Computed values

InAl2PAs2 (No. 44) by TPSS (remark: doubtful: it includes the strain energy of another functional's geometry) → E_form -0.42 eV per atom